## HoFeO3 (Pnma)
HSE06 results
D_calc: 8.05 g/cc
decomposition energy ΔE_d (compound minus competing phases): 4 meV per atom
experiment: density 7.96 g/cm³ (orthorhombic perovskite)

## TiAs (P63/mmc)
r²SCAN results
D_calc: 5.90 g/cc
decomposition energy ΔE_d (compound minus competing phases): -156 meV per atom
cohesive energy (E_coh): 4.84 eV per atom
density of states at the Fermi level: 0.47 per eV per atom

## orthorhombic GdVO₃
r²SCAN results
D_calc: 7.40 g/cc
decomposition energy ΔE_d (compound minus competing phases): -64 meV per atom
cohesive energy (E_coh): 6.69 eV per atom
experiment: density 7.41 g/cm³ (perovskite, from unit-cell volume)

## Mg₃Pt₂In (Fd3̄m)
r²SCAN results
D_calc: 8.46 g/cc
decomposition energy ΔE_d (compound minus competing phases): 37 meV per atom
cohesive energy (E_coh): 3.84 eV per atom
density of states at the Fermi level: 0.40 per eV per atom

## white tin (Sn)
r2SCAN+rVV10 results
D_calc: 7.27 g/cc
cohesive energy (E_coh): 3.39 eV per atom
density of states at the Fermi level: 0.429 per eV per atom
experiment: density 7.28 g/cm³ (white tin, 293 K), cohesive energy 3.12 eV per atom (sublimation energy)

## Ru (Fm3̄m)
r²SCAN results
D_calc: 12.38 g/cc
decomposition energy ΔE_d (compound minus competing phases): 124 meV per atom
cohesive energy (E_coh): 6.17 eV per atom
density of states at the Fermi level: 1.05 per eV per atom
experiment: Ru (P63/mmc): cohesive energy 6.68 eV per atom (heat of sublimation at 298 K); Ru (hexagonal, P63/mmc): density 12.45 g/cm³

## MgZr₄N₅ (I4/m)
r²SCAN results
D_calc: 6.49 g/cc
decomposition energy ΔE_d (compound minus competing phases): 13 meV per atom
cohesive energy (E_coh): 6.67 eV per atom
density of states at the Fermi level: 0.21 per eV per atom

## CuMgInTe₃ (Cm)
r2SCAN+rVV10 results
D_calc: 5.22 g/cc
decomposition energy ΔE_d (compound minus competing phases): 27 meV per atom
cohesive energy (E_coh): 3.22 eV per atom